compound & space group & theory & volume [Å³ per atom] \\
\hline
LiInO2 & R-3m & r2SCAN & 10.9 \\